| compound | symmetry | functional | result |
|---|---|---|---|
| tetragonal ZnNi4Ca2Sb3 | P-4m2 | r²SCAN | mean Ca Bader volume 13.8 Å3; mean Ni Bader volume 16.2 Å3; mean Zn Bader volume 16.2 Å3; mean Sb Bader volume 25.8 Å3 |
| hexagonal In5Sr | P6/mmm | r²SCAN | mean Sr Bader volume 20.9 Å3; mean In Bader volume 29.1 Å3 |
| rhombohedral Pb2PoI2 | R-3m | r²SCAN+rVV10 | mean Pb Bader volume 28.0 Å3; mean Po Bader volume 43.8 Å3; mean I Bader volume 49.8 Å3 |
| tetragonal Zn3Sc5 | P4/mmm | r²SCAN | mean Sc Bader volume 15.3 Å3; mean Zn Bader volume 26.8 Å3 |
| trigonal Ni2LaBaAs2 | P-3m1 | r²SCAN | mean Ba Bader volume 26.6 Å3; mean La Bader volume 21.4 Å3; mean Ni Bader volume 17.2 Å3; mean As Bader volume 25.5 Å3 |
| monoclinic RhNbMnSe4 | Cm | r²SCAN | mean Mn Bader volume 12.1 Å3; mean Rh Bader volume 16.4 Å3; mean Nb Bader volume 13.4 Å3; mean Se Bader volume 25.8 Å3 |
| orthorhombic AlGaCu2Y | Imm2 | r²SCAN | mean Y Bader volume 15.8 Å3; mean Cu Bader volume 18.3 Å3; mean Ga Bader volume 22.1 Å3; mean Al Bader volume 10.4 Å3 |
| CaHfBi | P4/nmm | r²SCAN+rVV10 | mean Ca Bader volume 15.0 Å3; mean Hf Bader volume 22.5 Å3; mean Bi Bader volume 43.4 Å3 |
| tetragonal Pt5Ru | P4/mmm | r²SCAN | mean Ru Bader volume 12.9 Å3; mean Pt Bader volume 15.4 Å3 |
| 1T-zirconium diselenide | - | r²SCAN+rVV10 | mean Zr Bader volume 13.3 Å3; mean Se Bader volume 31.8 Å3 |
| monoclinic PuY2Li3Te6 | C2/m | r²SCAN+rVV10 | mean Li Bader volume 4.3 Å3; mean Y Bader volume 16.3 Å3; mean Pu Bader volume 22.8 Å3; mean Te Bader volume 46.3 Å3 |
| tetragonal Sn2Ba4F | I4/mmm | r²SCAN | mean Ba Bader volume 32.2 Å3; mean Sn Bader volume 62.9 Å3; mean F Bader volume 15.6 Å3 |
| monoclinic ordered Sc3Se0.5S1.5 | P21/m | r²SCAN | mean Sc Bader volume 15.1 Å3; mean Se Bader volume 28.5 Å3; mean S Bader volume 25.7 Å3 |
| tetragonal Zn7PtBa2 | P-4m2 | r²SCAN | mean Ba Bader volume 26.2 Å3; mean Pt Bader volume 26.3 Å3; mean Zn Bader volume 19.6 Å3 |
| orthorhombic Dy2BaTe4 | Pnma | r²SCAN+rVV10 | mean Ba Bader volume 28.5 Å3; mean Dy Bader volume 17.9 Å3; mean Te Bader volume 45.4 Å3 |
| hexagonal Al3PdMg3Si2 | P-62m | r²SCAN | mean Mg Bader volume 6.1 Å3; mean Pd Bader volume 35.1 Å3; mean Al Bader volume 10.0 Å3; mean Si Bader volume 35.3 Å3 |
| triclinic C7H10O5 | P1 | r²SCAN+rVV10 | mean C Bader volume 6.8 Å3; mean H Bader volume 5.5 Å3; mean O Bader volume 15.5 Å3 |
| tetragonal Al8Sc | I4/mmm | r²SCAN | mean Sc Bader volume 11.7 Å3; mean Al Bader volume 17.4 Å3 |
| orthorhombic Ga2Y4O9 | Pbcn | r²SCAN | mean Y Bader volume 12.5 Å3; mean Ga Bader volume 7.8 Å3; mean O Bader volume 13.7 Å3 |
| tetragonal Mn3Ti5 | P4/mmm | r²SCAN | mean Ti Bader volume 12.0 Å3; mean Mn Bader volume 18.4 Å3 |
| monoclinic PuLiAs2 | Pm | r²SCAN | mean Li Bader volume 3.5 Å3; mean Pu Bader volume 21.5 Å3; mean As Bader volume 28.3 Å3 |
| orthorhombic Ti4N | Cmmm | r²SCAN | mean Ti Bader volume 15.3 Å3; mean N Bader volume 11.5 Å3 |
| trigonal In2Mg7 | P-31m | r²SCAN | mean Mg Bader volume 17.6 Å3; mean In Bader volume 41.0 Å3 |
| Nb10Ge6P | P-31m | r²SCAN | mean Nb Bader volume 15.1 Å3; mean Ge Bader volume 18.6 Å3; mean P Bader volume 17.4 Å3 |
| MgZr6Bi | Amm2 | r²SCAN | mean Mg Bader volume 7.3 Å3; mean Zr Bader volume 24.0 Å3; mean Bi Bader volume 33.9 Å3 |
| orthorhombic PtIrNb14 | Cmmm | r²SCAN | mean Nb Bader volume 16.8 Å3; mean Ir Bader volume 22.3 Å3; mean Pt Bader volume 22.1 Å3 |
| triclinic SnCr2KO8 | P1 | r²SCAN+U | mean K Bader volume 19.9 Å3; mean Cr Bader volume 7.6 Å3; mean Sn Bader volume 10.0 Å3; mean O Bader volume 17.0 Å3 |
| tetragonal CuNiLaSi2 | I-4m2 | r²SCAN | mean La Bader volume 20.1 Å3; mean Ni Bader volume 14.4 Å3; mean Cu Bader volume 14.0 Å3; mean Si Bader volume 17.2 Å3 |
| monoclinic InTeBr | P21/c | r²SCAN+rVV10 | mean In Bader volume 22.2 Å3; mean Te Bader volume 41.1 Å3; mean Br Bader volume 40.7 Å3 |
| rhombohedral TiBi2CaO6 | R3 | r²SCAN | mean Ca Bader volume 11.3 Å3; mean Bi Bader volume 19.2 Å3; mean Ti Bader volume 7.2 Å3; mean O Bader volume 14.0 Å3 |
| orthorhombic PtNi3Fe4 | Pmma | r²SCAN | mean Fe Bader volume 10.6 Å3; mean Ni Bader volume 11.8 Å3; mean Pt Bader volume 17.8 Å3 |
| orthorhombic Fe5Zr2B4 | Fmmm | r²SCAN | mean Zr Bader volume 13.2 Å3; mean Fe Bader volume 11.3 Å3; mean B Bader volume 9.6 Å3 |